Calculated properties

When a sheet of HfZrS2Te2 (+1% uniaxial strain in its plane, at right angles to a shortest lattice vector) is calculated with r²SCAN, the lateral strain ε_lat (in-plane) is -0.184 %.